DFT results

Task: estimate the LDA result for the (010) surface of In₂AlAsSb₂ (Imm2) (6.6 Å thick layer).
Answer: conduction band minimum below the vacuum level 4.87 eV

Task: estimate the PBEsol result for the (010) surface of HfTiSi2 (P21/m) (5.5 Å film).
Answer: computed Eg 0.00 eV

Task: estimate the r²SCAN result for the (10-10) surface of Y₂CO (R-3m) (4.0 Å thick layer).
Answer: E_vac − EF 3.23 eV

Q: What does PBEsol give for the (100) surface of ZrHf3O8 (Cmmm) (3.4 Å film)?
A: The surface formation energy is 2.11 J/m^2.